First-principles data

## a Si dangling bond (backed by two C and one N) near the interface of nitrided SiO2 on 4H-SiC(11-20), 0.6 Å into the 4H-SiC from interface 1, total charge 0, reaction: Si• + HF → Si-F + H
r2SCAN meta-GGA results
remark: one path at one site in one model; the products have a lower arrangement; not checked against measurements
energy of the final state relative to the neutral dangling bond alone and HF in the gas: -0.46 eV

## Si(001)/Si4O5N2 interface, Si dangling bond (backed by three Si, a centre of the Pb family) near the interface, 0.9 Å into the Si from interface 1, total charge 0, reaction: Si• + HF → Si-F + H
HISS results
remark: one path at one site in one model; the released atom ends up bonded, not free; an end point may not be fully relaxed; not checked against measurements
energy of the final state relative to the neutral dangling bond alone and HF in the gas: 0.15 eV
reaction energy from separated reactants to separated products: 0.74 eV

## dangling bond on a Ga atom back-bonded to two As and one O, near the interface between Al2O3 and In0.5Ga0.5As(001) terminated by cations, 0.5 Å into the In0.5Ga0.5As from interface 2, the lower cation-terminated (001) face of In0.5Ga0.5As against Al2O3, total charge 0, reaction: among the atoms of Ga• + HF, a step that breaks In-As, In-F, Al-O and O-H and forms Ga-F, In-H and Al-F
r2SCAN+rVV10 results
remark: one path at one site in one model; the products have a lower arrangement; not checked against measurements
energy of the final state relative to the neutral dangling bond alone and HF in the gas: -0.36 eV

## near-interface Ga dangling bond backed by three N, SiO2 on the polar faces of Al0.25Ga0.75N, 0.6 Å into the Al0.25Ga0.75N from interface 1, the metal face, (0001), of Al0.25Ga0.75N against SiO2, total charge 0, reaction: Ga• + HF → Ga-F + H
r2SCAN+rVV10 results
remark: one path at one site in one model; the released atom ends up bonded, not free; an end point may not be fully relaxed; the path dips below its end; not checked against measurements
energy of the final state relative to the neutral dangling bond alone and HF in the gas: -1.86 eV

## near-interface Ga dangling bond backed by three N, SiO2 on the polar faces of GaN, 0.7 Å into the GaN from interface 1, the Ga face, (0001), of GaN against SiO2, total charge 0, reaction: among the atoms of Ga• + HF, a step that breaks Ga-O, Ga-F, Ga-O and O-H and forms Ga-F and H-H
r2SCAN+rVV10 results
remark: one path at one site in one model; may include a change elsewhere in the stack; not checked against measurements
energy of the final state relative to the neutral dangling bond alone and HF in the gas: -1.02 eV
reaction energy from separated reactants to separated products: 0.43 eV

## near-interface Si dangling bond with three Si back-bonds at Al2O3/Si(001), 0.5 Å into the Si from interface 2, the lower (001) face of Si against Al2O3, total charge 0, reaction: Si• + HF → Si-F + H
r2SCAN meta-GGA results
remark: one path at one site in one model; the released atom ends up bonded, not free; an end point may not be fully relaxed; the path dips below its end; the products have a lower arrangement; not checked against measurements
energy of the final state relative to the neutral dangling bond alone and HF in the gas: -0.63 eV

## a Si dangling bond (backed by three N) near the interface of Si3N4 on the polar faces of Al0.25Ga0.75N, 5.1 Å into the amorphous Si3N4 from interface 2, the N face, (000-1), of Al0.25Ga0.75N against Si3N4, total charge 0, reaction: Si• + HF → Si-F + H
r2SCAN+rVV10 results
remark: one path at one site in one model; not checked against measurements
energy of the final state relative to the neutral dangling bond alone and HF in the gas: -0.86 eV
reaction energy from separated reactants to separated products: -0.79 eV

## Si(110)/SiO2 interface, Si dangling bond (backed by three Si, a centre of the Pb family) near the interface, 0.7 Å into the Si from interface 2, total charge 0, reaction: Si• + HF → Si-F + H
HISS results
remark: one path at one site in one model; the released atom ends up bonded, not free; an end point may not be fully relaxed; not checked against measurements
energy of the final state relative to the neutral dangling bond alone and HF in the gas: 0.19 eV
reaction energy from separated reactants to separated products: 0.49 eV